Q: What does r2SCAN+rVV10 give for gallium antimonide (GaSb) in I-4m2?
A: The volume is 23.1 Å^3/atom.